DFT results

* aluminum indium oxide AlInO2 (I4mm): hybrid DFT (HSE06) mixing enthalpy with respect to I4/mmm InO and I4/mmm AlO -22.40 meV atom⁻¹